First-principles data

crystal; space group; case; functional; result
B2 ZnNi; -; -; r²SCAN; "mean absorption of a small sphere in water from 700 to 1350 nm 6.0 μm² per μm³; mean absorption of a small sphere in water from 400 to 700 nm 28.3 μm² per μm³"
L12 YPt3; Pm-3m; -; r²SCAN; "mean absorption of a small sphere in water from 700 to 1350 nm 5.5 μm² per μm³; mean absorption of a small sphere in water from 400 to 700 nm 8.3 μm² per μm³"
Nb6PdSn; Pm-3; wavelength: 633, thickness: 10; r²SCAN; "mean absorption of a small sphere in water from 700 to 1350 nm 2.8 μm² per μm³; mean ε2 of the transitions between bands from 800 to 2500 nm 61.6"
trigonal SnIn7Ca; P3m1; -; r²SCAN; "mean absorption of a small sphere in water from 700 to 1350 nm 1.5 μm² per μm³; mean absorption of a small sphere in water from 400 to 700 nm 6.5 μm² per μm³"
tetragonal Pt4RhRu2H; I4/mmm; -; r²SCAN; "mean absorption of a small sphere in water from 700 to 1350 nm 1.7 μm² per μm³; mean absorption of a small sphere in water from 400 to 700 nm 9.1 μm² per μm³"
cubic PtLiSb; F-43m; wavelength: 633, thickness: 10; GGA-PBEsol; "mean absorption of a small sphere in water from 700 to 1350 nm 2.4 μm² per μm³; mean ε2 of the transitions between bands from 800 to 2500 nm 18.2"